| Compound | Symmetry | Method | Electron effective mass [m₀] |
|---|---|---|---|
| Th2NBr3 | C2/m, #12 | r²SCAN+rVV10 | 3.00 |
| K2Cu2HfS4 | C2/m | r2SCAN | 0.55 |
| lanthanum scandate (LaScO3) | R-3c, #167 | r2SCAN | 2.30 |
| La2NCl2F | Ibam | r2SCAN | 0.73 |
| MgCdGeCl6 | P42nm | r²SCAN+rVV10 | 1.00 |
| zirconium disulfide (ZrS2) | Fd-3m, #227 | r2SCAN | 0.38 |
| Mn2VO4 | Cm, #8 | r²SCAN+U | 2.30 |
| C10H12CdN10O12 | P-1 | r²SCAN+rVV10 | 11.00 |
| Sr2GaSiP | P2_1/m, #11 | r²SCAN+rVV10 | 0.45 |
| Li3AuO2 | P42/mnm | r2SCAN | 1.30 |
| CuInMo2O8 | C2/c, #15 | r2SCAN | 1.80 |
| Sr2CoNpO6 | P2_1/c, #14 | r²SCAN+U | 9.90 |